Computed values

compound & symmetry & system & functional & remark & result \\
\hline
Zr₅Pb₃P & P6₃/mcm & neutral zirconium vacancy (8-fold site), 36-atom cell & BEEF-vdW & - & mean density of states in a window of roughly ±0.4 eV centred on EF 0.624 states/eV per atom \\
TiSn2PtSe8 & P2/m & neutral Se-on-Sn antisite (site 2 of 2), 24-atom cell & rVV10 & - & mean density of states in a window of roughly ±0.4 eV centred on EF 0.272 states/eV per atom \\
CaCoMnGe₂ & I4̄m2 & neutral cobalt vacancy, 25-atom cell & DFT-HSE06 & - & mean density of states in a window of roughly ±0.4 eV centred on EF 0.282 states/eV per atom; electron spin polarization in an energy window around EF 26.75 %; total magnetic moment per cell 26.22 μ_B; largest local spin magnetic moment μ_spin 3.929 μ_B \\
Zr₃Ti₃GeSi₂ & P31m & neutral zirconium vacancy, 27-atom cell & DFT-HSE06 & - & mean density of states in a window of roughly ±0.4 eV centred on EF 0.551 states/eV per atom \\
Ti₂NbZn & P4/mmm & tantalum substituting for niobium, 1 in 8 & DFT-PBEsol & - & mean density of states in a window of roughly ±0.4 eV centred on EF 1.009 states/eV per atom \\
LaCuO₃ & Imma & zinc substituting for copper, 1 in 8 & DFT-HSE06 & doubtful: the cells may differ in a second way, such as a distortion that only some of them made, so their differences needn't come from the stated change & mean density of states in a window of roughly ±0.4 eV centred on EF 0.146 states/eV per atom \\
Lu5Si3 & P63/mcm & neutral Lu vacancy (8-fold site), 32-atom cell & HSEsol & - & mean density of states in a window of roughly ±0.4 eV centred on EF 0.322 states/eV per atom \\
ScHfZr₆ & Amm2 & titanium substituting for hafnium, 1 in 4 & DFT-PBEsol & - & mean density of states in a window of roughly ±0.4 eV centred on EF 1.024 states/eV per atom \\
Ir₅Ni & P4/mmm & - & DFT-r2SCAN & - & mean density of states in a window of roughly ±0.4 eV centred on EF 1.020 states/eV per atom \\
La₂Rh₃ZnP₄ & P4̄m2 & indium substituting for zinc, 1 in 4 & HSEsol & - & mean density of states in a window of roughly ±0.4 eV centred on EF 0.248 states/eV per atom \\
ordered Hf₀.₅Ti₀.₅Cr₂ & F4̄3m & - & MS-PBEl & - & mean density of states in a window of roughly ±0.4 eV centred on EF 0.685 states/eV per atom \\
La₂MnRh₄Ge₃ & P4̄m2 & neutral rhodium vacancy (site 3 of 3), 30-atom cell & DFT-PBEsol & not the ground state & mean density of states in a window of roughly ±0.4 eV centred on EF 0.627 states/eV per atom; electron spin polarization in an energy window around EF -11.43 %; total magnetic moment per cell 10.94 μ_B; largest local spin magnetic moment μ_spin 3.537 μ_B \\